Calculated properties

Within r2SCAN+U, Cd₆MnO₈ (Fm3̄m, no. 225) is found to have a calculated minimum direct band gap of 0.82 eV.

vacancy-ordered double perovskite Cs₂TeCl₆ (Fm3̄m, no. 225) was studied in HSE, where its calculated minimum direct band gap equals 3.59 eV.

InGeSe (R3̄m, no. 166) was studied in HSE, where its calculated minimum direct band gap equals 0.97 eV, its calculated energy gap including spin-orbit interaction equals 0.94 eV, its calculated density equals 5.06 g/cm^3 and its E_hull (compound itself excluded from the hull) equals 6 meV atom⁻¹.

Ac₂GeO₅ (Pnma, no. 62) was studied in HSE, where its calculated minimum direct band gap equals 5.21 eV.

Within HSE, andalusite (Al₂SiO₅) is found to have a calculated minimum direct band gap of 6.86 eV, a calculated density of 3.15 g/cm^3 and an E_hull (compound itself excluded from the hull) of -3 meV atom⁻¹. Experimentally, Al2SiO5 (Pnnm) has a band gap of 9.2 eV (andalusite, 300 K, normal-incidence specular reflectance) and a density of 3.2 g/cm³ (andalusite, 293 K).

Within HSE, HfW₂O₈ (C2/c, no. 15) is found to have a calculated minimum direct band gap of 4.73 eV and a calculated energy gap including spin-orbit interaction of 4.65 eV.

Tl₂MnSnSe₄ (I4̄2m, no. 121) was studied in HSE, where its calculated minimum direct band gap equals 1.15 eV and its calculated energy gap including spin-orbit interaction equals 0.95 eV.

In₄Se₃ (Pnnm, no. 58) was studied in HSE, where its calculated minimum direct band gap equals 0.82 eV, its calculated energy gap including spin-orbit interaction equals 0.80 eV, its calculated density equals 5.72 g/cm^3 and its E_hull (compound itself excluded from the hull) equals 32 meV atom⁻¹. As measured, it has a band gap of 0.65 eV.